First-principles data

| Compound | Case | Method | Remark | Result |
|---|---|---|---|---|
| a-InZnO (In:Zn = 1:3) | Zn atom (bonded to 4 O; 3.78 Å from the defect) at interstitial H (charge -1; as H on metal; nearest metals Zn at 1.7 Å, Zn at 1.7 Å, Zn at 2.6 Å, Zn at 2.6 Å and Zn at 2.7 Å) | r2SCAN | such values missed their lab check; a learned potential made the glass; usually not the lowest form at this charge | quadrupole coupling C_Q of ⁶⁷Zn 15.6 MHz; field-gradient asymmetry η 0.68 |
| non-crystalline In–Ga–Zn oxide with [In]:[Ga]:[Zn] = 1:1:4 | Zn atom (bonded to 3 O; to 4 O without the defect; 2.32 Å from the defect) at an O vacancy holding two H (charge +2; as one H on metal and a hydroxyl; the missing O was bonded to 4 Zn; nearest metals Zn at 2.0 Å, Zn at 2.3 Å, Zn at 2.3 Å, Zn at 2.3 Å and Zn at 3.5 Å) | LAK on r²SCAN geometries | such values missed their lab check; a learned potential made the glass | quadrupole coupling C_Q of ⁶⁷Zn 56.5 MHz |
| non-crystalline In–Ga–Zn oxide with [In]:[Ga]:[Zn] = 1:3:2 | Zn atom (bonded to 4 O at 1.93 to 2.02 Å), no defects, quench #7 | HSE06 on r²SCAN geometries | such values missed their lab check; a learned potential made the glass | quadrupole coupling C_Q of ⁶⁷Zn 23.1 MHz |
| non-crystalline In–Ga–Zn oxide with [In]:[Ga]:[Zn] = 5:1:6 | Zn atom (bonded to 5 O; to 4 O without the defect; 2.33 Å from the defect) at interstitial H (charge -1; as a hydroxyl; nearest metals Zn at 2.3 Å, Zn at 2.3 Å, Zn at 2.5 Å, In at 2.6 Å and Ga at 2.7 Å) | r2SCAN | such values missed their lab check; a learned potential made the glass; it may ionize in a larger cell; metals trap two of the electrons, and in HSE06 such forms are almost never as stable as charge +1; includes a lasting rearrangement of the glass | quadrupole coupling C_Q of ⁶⁷Zn 16.3 MHz; field-gradient asymmetry η 0.85 |